| Crystal | Space group | Theory | Remark | Result |
|---|---|---|---|---|
| tetragonal K₄TlF₅ | I4 | PET-MAD-S 1.6 (machine-learned potential) | - | G_H 17.51 GPa; Young's modulus E in the Hill approximation 44.85 GPa; elastic stiffness coefficient c11 65.70 GPa; elastic stiffness coefficient c12 19.45 GPa; elastic stiffness coefficient c13 17.43 GPa; elastic stiffness coefficient c33 67.11 GPa |
| monoclinic TiTa₂NbC₂ | Pm | MACE-MPA-0 (machine-learned potential) | doubtful: the cell is unstable against strain in DFT | G_H 91.08 GPa; Young's modulus E in the Hill approximation 240.9 GPa; VRH Poisson's ratio 0.322; polycrystalline P-wave velocity 5.715 km/s; polycrystalline transverse sound velocity 2.926 km/s; elastic Debye temperature θ_D 407.8 K |
| RhCu2Al4 | R-3m | SevenNet-l3i5 (machine-learned potential) | - | G_H 26.27 GPa; Young's modulus E in the Hill approximation 73.27 GPa; elastic stiffness coefficient c11 164.5 GPa; elastic stiffness coefficient c12 109.1 GPa; elastic stiffness coefficient c13 72.82 GPa; elastic stiffness coefficient c33 205.3 GPa |
| MgCd3SeTe3 | Pmm2 | PET-MAD-S 1.6 (machine-learned potential) | - | G_H 12.76 GPa; Young's modulus E in the Hill approximation 34.54 GPa; VRH Poisson's ratio 0.354; polycrystalline P-wave velocity 3.301 km/s; polycrystalline transverse sound velocity 1.569 km/s; elastic Debye temperature θ_D 163.9 K |
| SrVZnF6 | P312 | DFT (PBEsol) | - | G_H 21.87 GPa; Young's modulus E in the Hill approximation 59.55 GPa; elastic stiffness coefficient c11 103.6 GPa; elastic stiffness coefficient c12 66.54 GPa; elastic stiffness coefficient c13 59.57 GPa; elastic stiffness coefficient c33 78.37 GPa |
| Ti6Al2InN3 | C2/m | SevenNet-0 (machine-learned potential) | - | G_H 52.86 GPa; Young's modulus E in the Hill approximation 141.4 GPa; maximum phonon frequency at Γ (simulation cell) 534.9 1/cm; energy of mixing ΔE_mix (reference states: Ti₂InN and Ti₂AlN, both in space group R3̄m) -2.072 meV per atom; VRH Poisson's ratio 0.337; polycrystalline P-wave velocity 6.543 km/s |
| cubic LiAlC | F4̄3m | PET-OMat-S+D3(BJ) (machine-learned potential) | - | G_H 135.0 GPa; Young's modulus E in the Hill approximation 306.8 GPa; elastic stiffness coefficient c11 364.2 GPa; elastic stiffness coefficient c12 28.76 GPa; elastic stiffness coefficient c44 116.7 GPa; VRH Poisson's ratio 0.136 |
| orthorhombic ordered Ge₀.₁₂₅Si₀.₈₇₅ | Cmm2 | DFT (PBEsol) | - | G_H 43.75 GPa; Young's modulus E in the Hill approximation 111.5 GPa; VRH Poisson's ratio 0.275; estimated Vickers hardness (empirical correlation) 6.606 GPa; polycrystalline P-wave velocity 7.364 km/s; polycrystalline transverse sound velocity 4.103 km/s |
| alpha-aluminum hydride | - | DFT (r2SCAN) | - | G_H 49.61 GPa; Young's modulus E in the Hill approximation 104.0 GPa; elastic stiffness coefficient c11 89.50 GPa; elastic stiffness coefficient c12 -14.18 GPa; elastic stiffness coefficient c13 21.99 GPa; elastic stiffness coefficient c33 130.4 GPa |
| rhombohedral NaLi₂AlF₆ | R3̄ | PET-MAD-S 1.6+D3(BJ) (machine-learned potential) | - | G_H 39.74 GPa; Young's modulus E in the Hill approximation 99.90 GPa; elastic stiffness coefficient c11 117.2 GPa; elastic stiffness coefficient c12 40.46 GPa; elastic stiffness coefficient c13 40.45 GPa; elastic stiffness coefficient c33 141.6 GPa |
| In3BN4 | P-43m | PET-OMat-S (machine-learned potential) | - | G_H 77.97 GPa; Young's modulus E in the Hill approximation 199.7 GPa; maximum phonon frequency at Γ (simulation cell) 654.0 1/cm; energy of mixing ΔE_mix (reference states: BN and InN, both in space group F4̄3m) 302.1 meV per atom; VRH Poisson's ratio 0.281; polycrystalline P-wave velocity 6.200 km/s |
| rhombohedral ScPt₂Zn₂Ga₂ | R3̄m | PET-MAD-S 1.6 (machine-learned potential) | - | G_H 37.84 GPa; Young's modulus E in the Hill approximation 102.2 GPa; elastic stiffness coefficient c11 203.9 GPa; elastic stiffness coefficient c12 107.8 GPa; elastic stiffness coefficient c13 62.19 GPa; elastic stiffness coefficient c33 164.6 GPa |